Computed values

crystal  symmetry  case  functional  remark  phonon thermal conductivity kph at room temperature for a Casimir length of 20 nm [W/mK]  phonon thermal conductivity kph at room temperature for a Casimir length of 100 nm [W/mK]  phonon thermal conductivity kph at room temperature for a Casimir length of 1000 nm [W/mK]
3C-SiC  F-43m  Cu interstitial (Cu_i), 1E20 defects/cc, defect charge +1, free-carrier scattering off  HSE06 (partly with r²SCAN force constants) + T-matrix and Boltzmann transport  the same calculation in r2SCAN missed its lab check on dopants that give free carriers; the defect's scattering is probably a little low; may not be converged in the phonon mesh  31.1  68.9  113